First-principles data

| compound | symmetry | method | result |
|---|---|---|---|
| monoclinic BaCaPd | P2_1/m, no. 11 | r²SCAN | EFG Vzz (Ba) -6.43 ×10²¹ V/m²; (Vxx − Vyy)/Vzz at the Ba site 0.76; magnitude of CQ(Ba) 36.7 MHz; highest-frequency Ba NQR line 20.1 MHz; EFG Vzz (Ca) 2.90 ×10²¹ V/m²; (Vxx − Vyy)/Vzz at the Ca site 0.17 |
| tetragonal La2Cu3AgSn4 | P-4m2, no. 115 | r²SCAN | electron occupation of the 5d subshell per lanthanum atom 2.2; occupied La 5d band centre relative to EF -2.23 eV; electron occupation of the 4f subshell per lanthanum atom 0.2; occupied La 4f band centre relative to EF -1.51 eV; electron occupation of the 3d subshell per copper atom 9.7; occupied Cu 3d band centre relative to EF -3.26 eV |
| orthorhombic LaScCu3 | Cmcm, no. 63 | r²SCAN | electron occupation of the 3d subshell per copper atom 9.7; occupied Cu 3d band centre relative to EF -3.29 eV |
| Rb4Sm3NpS8 | R-3m | r2SCAN+rVV10 | electron effective mass for density of states calculations 0.56 mₑ; 300 K effective density of conduction-band states NC 1.1e+19 cm^-3; energy difference from the first conduction band to the next with the same spin 0.02 eV; energy of the opposite-spin conduction band minimum above the CBM 0.12 eV; mh 2.2 mₑ; DOS effective mass m*_DOS (holes) 2.7 mₑ |
| hexagonal InTi4N3 | P6_3/mmc, no. 194 | r²SCAN | (ρλ)_max (worst transport axis) 51.6 ×10⁻¹⁶ Ω m² |
| orthorhombic RbCuCl3 | Pbcn, no. 60 | r2SCAN+rVV10 | mh* along c 4.8 mₑ |
| tetragonal CrCo2InC | P4/mmm, no. 123 | r²SCAN | magnitude of CQ(Co) 34.5 MHz; highest-frequency Co NQR line 7.36 MHz; EFG Vzz (In) 4.04 ×10²¹ V/m²; (Vxx − Vyy)/Vzz at the In site 0.00; magnitude of CQ(In) 75.3 MHz; highest-frequency In NQR line 12.6 MHz |
| trigonal Ba2(BO3)I | P-3m1, no. 164 | r²SCAN | electron occupation of the 5p subshell per barium atom 5.9; DOS-weighted average of E − E_VBM over occupied Ba 5p states -11.18 eV; electron occupation of the 2p subshell per boron atom 1.0; DOS-weighted average of E − E_VBM over occupied B 2p states -3.85 eV; electron occupation of the 2p subshell per oxygen atom 5.2; DOS-weighted average of E − E_VBM over occupied O 2p states -2.26 eV |
| triclinic C10H20N4O4S | P-1, no. 2 | r2SCAN+rVV10 | H–N nearest-neighbor distance 1.02 Å; C–H nearest-neighbor distance 1.09 Å; H–O nearest-neighbor distance 1.20 Å; C–O nearest-neighbor distance 1.23 Å; C–N nearest-neighbor distance 1.32 Å; C–S nearest-neighbor distance 1.68 Å |
| monoclinic LiTl2GaI4 | P2/m, no. 10 | r2SCAN+rVV10 | magnitude of CQ(Ga) 1.86 MHz; highest-frequency Ga NQR line 1.01 MHz |
| benitoite-type BaTiGe3O9 | - | HSE | computed Eg^dir 5.12 eV; computed band gap with SOC 5.01 eV |
| orthorhombic TlAgCd2F8 | Pmmm, no. 47 | r²SCAN | reflectance at a wavelength of 450 nm 8 %; reflectance at a wavelength of 550 nm 7 %; reflectance at a wavelength of 633 nm 7 %; reflectance at a wavelength of 650 nm 7 % |